We ran hybrid DFT (HSE06) on eta-manganese(II) nitride (-0.8% uniaxial strain along [001]) and found that its magnetic moment per atom is 0.00 μB per atom.

When MnRuP4 (P2/m) is calculated with AM05, the magnetic moment per atom is 0.17 μB per atom.

When perovskite gadolinium scandate is calculated with DFT (r2SCAN), the magnetic moment per atom is 1.40 μB per atom.

We ran hybrid DFT (HSE06) on orthorhombic Ni4PdLa (Cmmm, #65) and found that its magnetic moment per atom is 0.42 μB per atom.

We ran PBEsol+SOC on L10-ordered MnIr (+2.25% uniaxial strain along [001]) and found that its magnetic moment per atom is 0.00 μB per atom.

When Gd3RbTl2S6 (C2/m) is calculated with DFT (r2SCAN), the magnetic moment per atom is 1.75 μB per atom.

When orthorhombic In4RuFe3Sc4 (Imm2, #44) is calculated with DFT-PBEsol (remark: doubtful: the run may have ended in a false, metastable or unconverged electronic or spin state), the magnetic moment per atom is 0.25 μB per atom.

We ran LDA+U on Gd3ZrO (P-4m2) (-4.5% uniaxial strain along [001], other dimensions held) and found that its magnetic moment per atom is 0.00 μB per atom.

We ran DFT-PBEsol on B19 AuTi martensite and found that its magnetic moment per atom is 0.26 μB per atom.

We ran PBEsol+U on SrFe2O6 (P-31m) (remark: not the ground state) and found that its magnetic moment per atom is 0.67 μB per atom.

When cubic PbMn3 (Fm-3m, #225) is calculated with DFT (r2SCAN) (remark: not the ground state), the magnetic moment per atom is 2.92 μB per atom.

We ran DFT-PBEsol on tetragonal ordered ScZr0.5Ti0.5Cu4 (I4/mmm, #139) and found that its magnetic moment per atom is 0.06 μB per atom.

When TiMnTe4 (P-3m1) (at 0.5 GPa) is calculated with DFT (LDA), the magnetic moment per atom is 0.44 μB per atom.

When trigonal VZrBr6 (P-31m, #162) is calculated with revTPSS, the magnetic moment per atom is 0.00 μB per atom.

We ran v2-sregTM on orthorhombic Zn5AlV2 (C222, #21) and found that its magnetic moment per atom is 0.62 μB per atom.

When rhombohedral PtCuF6 (R-3, #148) is calculated with r2SCAN+rVV10, the magnetic moment per atom is 0.12 μB per atom.

When PtMn (Pm-3m) is calculated with DFT (r2SCAN) (remark: not the ground state), the magnetic moment per atom is 2.30 μB per atom.

When trigonal InVSbF6 (P3, #143) (+2% biaxial strain in the (0001) plane, other dimensions held) is calculated with DFT (LDA), the magnetic moment per atom is 0.33 μB per atom.

We ran OFR2 on CoNiP (P-62m) (on the lattice of RhNiP) and found that its magnetic moment per atom is 0.02 μB per atom.

When Ni3Sn-type SnMn3 is calculated with SCAN, the magnetic moment per atom is 2.82 μB per atom.

When tetragonal MoK2Cl4Br2 (I4/mmm, #139) is calculated with DFT-PBEsol, the magnetic moment per atom is 0.22 μB per atom.

We ran DFT-PBEsol on tetragonal GaCo2LiO4 (I-42m, #121) (remark: not the ground state) and found that its magnetic moment per atom is 0.75 μB per atom.

We ran hybrid DFT (HSE06) on CoNiAgIr (Pmm2) and found that its magnetic moment per atom is 1.06 μB per atom.

We ran HSE12s on monoclinic Pt2Sc2GdMg (C2/m, #12) and found that its magnetic moment per atom is 1.26 μB per atom.